First-principles data

When a freestanding sheet of CoFeO₄ in P2/m (2-layer) is calculated with PBE+D3(BJ), the density of states within about 0.2 eV of the Fermi level is 0.586 states/eV per atom, the spin polarisation near the Fermi level is -91.63 % and the largest spin moment on one atom is 2.046 μB. When a freestanding sheet of GeBiSbTe₄ in R3m (number of layers: 1) is calculated with optB88-vdW, the cleavage energy is 0.40 J/m². When NbTa₂Ti₂HfN₆ in Pmm2 is calculated with DFT-LDA (remark: doubtful: it includes the strain energy of another functional's geometry), the energy of mixing from HfTi2Nb3N6 and HfTi2Ta3N6 in the Pmm2 structure is -1.047 meV/atom. When a neutral O vacancy (5-fold site) in LaYAl2O6 in R32 (40-atom cell) is calculated with DFT (PBE), the calculated widest gap near the Fermi level is 2.234 eV and the calculated gap between filled and empty levels is 1.806 eV. When the neutral C_Si defect (site 3 of 3) in Ge₂Si₃C₃Sn₂ in P3m1 (supercell size: 30 atoms) is calculated with PBE+D3(BJ), the density of states within about 0.4 eV of the Fermi level is 0.076 states/eV per atom. We ran DFT (PBEsol) on the (111) surface plane of cubic SrF₂ (10.0 Å slab) and found that its mean distance to the nearest neighbour is 2.482 Å, its distance between the film's outermost nuclei is 8.280 Å and its shortest distance between two atoms is 2.479 Å. We ran DFT (PBEsol) on Hg₃Cd₃S₃TeSe₂ in P31m and found that its highest zone-centre vibration of the computed cell is 262.3 cm⁻¹ and its energy of mixing from CdHgSTe and CdHgSSe in the P3m1 structure is -0.956 meV/atom. When Sc substituting for Nb in KSrNbPO6 in F-43m (1 in 4) is calculated with MACE-MPA-0 (machine-learned potential), the substitution energy is -4.94 eV. We ran DFT (PBE) on ZrTiSi2 in Pmc21 and found that its lattice constant a is 3.729 Å, its lattice constant b is 5.180 Å, its lattice constant c is 6.810 Å, its density is 4.930 g/cm³, its mean distance to the nearest neighbour is 2.550 Å and its shortest distance between two atoms is 2.439 Å. When AlIn₂AsSb₂ in P3m1 (ε_biaxial = +2%, strain plane (0001) in the ordered-cell basis) is calculated with DFT (PBEsol), the calculated gap between filled and empty levels is 0.023 eV. When Ga₂AlIn₃N₆ in P31m is calculated with PBE+D3(BJ) (remark: doubtful: it includes the strain energy of another functional's geometry), the energy of mixing from InGaN2 and InAlN2 in the P3m1 structure is -1.248 meV/atom. When the W_Zr defect in tetragonal Al₃Zr (25% W doping) is calculated with DFT (PBE), the density of states within about 0.4 eV of the Fermi level is 0.355 states/eV per atom. We ran DFT-LDA on the As_Sn defect (site 1 of 2) in Sn₂HgAg₅ in Pm (1/8 substitution) (remark: doubtful: it includes the strain energy of another functional's geometry) and found that its substitution energy is 0.44 eV. When InGaN2 in R3m is calculated with DFT (PBE), the lattice constant a is 3.394 Å, the lattice constant c is 16.73 Å, the density is 6.342 g/cm³, the mean distance to the nearest neighbour is 2.017 Å and the shortest distance between two atoms is 1.942 Å. We ran DFT (PBE) on the (110) surface of L10 FeNi in P4/mmm (7.0 Å film) and found that its surface energy is 2.39 J/m². We ran RPBE on the (010) surface plane of AlSc₄N₅ in Immm (8.9 Å slab) and found that its electron affinity is 2.84 eV. When the (100) surface plane of Ti₃Zr₂N₅ in C2/m (4.5 Å slab) is calculated with DFT (PBE), the density of states within about 0.2 eV of the Fermi level is 0.485 states/eV per atom. We ran rev-vdW-DF2 on the Ba_Rb defect in PtCsRbI₆ in F4̄3m (1/4 substitution) (remark: doubtful) and found that its substitution energy is -1.91 eV. When the (0001) surface plane of AgLi₂P in P6₃/mmc (7.7 Å slab) is calculated with DFT (PBEsol), the work function is 1.94 eV. We ran PBE+D3(BJ) on the (100) surface plane of AlInN₂ in Pna2₁ (8.6 Å slab) and found that its ionization energy is 5.15 eV. When a neutral Sb vacancy (site 3 of 4) in Sb4Te3Se3 in P1 (30-atom cell) is calculated with DFT-LDA, the mean outward shift of the defect site's first shell of neighbours is -0.059 Å and the largest shift of a host atom is 0.211 Å. When the Sn_Ti defect (site 1 of 4) in Ti₂CN in Cmmm (12.5% Sn doping) is calculated with WC, the density of states within about 0.4 eV of the Fermi level is 0.318 states/eV per atom. We ran PBE0 on the neutral V_Rb defect (next to 4 Br and 2 I) in Rb₂BrI in P4/mmm (supercell size: 32 atoms) and found that its calculated widest gap near the Fermi level is 5.022 eV, its calculated gap between filled and empty levels is 0.878 eV, its net spin moment of the cell is 1 μB and its largest spin moment on one atom is 0.116 μB. When the (11-20) surface of YAlO3 in R-3c (10.5 Å film) is calculated with r2SCAN meta-GGA, the electron affinity is 2.06 eV. When the (0001) surface plane of Ag in R3̄m (21.8 Å slab) is calculated with r2SCAN meta-GGA (remark: doubtful: it includes the strain energy of another functional's geometry), the surface energy is 0.92 J/m². As measured, Ag (Fm-3m) has a mean surface energy of 1.14 J/m² (crystal-vapour). We ran MACE-MPA-0 (machine-learned potential) on the (100) surface plane of Ni₂GeSi in P2₁ (4.6 Å slab) and found that its surface energy is 0.79 J/m². We ran SevenNet-0+D3(BJ) (machine-learned potential) on a sheet of SnZnSe2 in R3m (1 layer) and found that its cleavage energy is 0.34 J/m². When Hf2Zr2CN3 in R-3m is calculated with DFT (PBE), the lattice constant a is 3.251 Å and the lattice constant c is 31.88 Å. We ran r2SCAN meta-GGA on the (010) surface plane of NiPtCo₂Fe₂ in Amm2 (7.3 Å slab) and found that its magnetic moment is 1.83 μB per atom. When a neutral Te vacancy (site 4 of 4) in In2Te3 in Immm (30-atom cell) is calculated with DFT (PBE), the mean outward shift of the defect site's first shell of neighbours is 0.058 Å and the largest shift of a host atom is 0.179 Å. When AlIn2GaAsP3 in Cm is calculated with r2SCAN meta-GGA, the density is 4.362 g/cm³, the mean distance to the nearest neighbour is 2.438 Å, the lattice constant a is 8.099 Å, the lattice constant b is 8.072 Å, the lattice constant c is 5.755 Å and the β of the conventional cell is 90.01 °. When the (100) surface plane of Sn₄CuAu₃ in C2/m (5.4 Å slab) is calculated with DFT (PBEsol), the work function is 4.56 eV.